DFT results

We ran r2SCAN+rVV10 and r2SCAN on KNdSiS4 (space group P21) and found that its average electronic dielectric constant is 4.40.
We ran r2SCAN+rVV10 and r2SCAN on Ge2As2Se5 (space group P-3m1) and found that its average electronic dielectric constant is 36.53.
We ran r2SCAN+rVV10 and r2SCAN on InSbTe3 (space group R3m) and found that its average electronic dielectric constant is 23.85.
When HfS2 (space group R-3m) is calculated with r²SCAN, the average electronic dielectric constant is 7.20, the isotropic average of the static dielectric tensor is 24.0, the mean polar phonon frequency is 36 meV and the mean phonon energy is 27 meV. In the lab, HfS2 (CdI2 type, P-3m1) shows an electronic permittivity of 5.3 (in the basal plane, 298 K, infrared reflectance) and a static permittivity of 23.1 (in the basal plane, 298 K, infrared reflectance).